DFT results

formula, system, theory, remark, "d_TS(Si-Cl), breaking bond [Å]", "ν‡ (magnitude of the imaginary frequency, fixed slab) [cm-1]", "Q_ads^TS (Bader, net) [e]", zero-point energy contribution to the forward activation barrier [eV]
Si2Cl6* → SiCl2SiCl3* + Cl* on the Si-terminated NbSi2(10-12) surface with 3.9 CH3O/nm² preadsorbed, 1.53 nm² cell, rev-vdW-DF2, "the layer rearranges into a higher form than its reference, and a lower one may exist", 3.91, 52, -1.19, 0.00
surface reaction cyclo[C(CH3)(SiCl)CHCHCHCH]* -> cyclo[C(CH3)(Si)CHCHCHCH]* + Cl* on Si-terminated ZrSi2(021) (cell setting with c < a < b), -, rev-vdW-DF2, -, 2.73, 111, -0.62, 0.02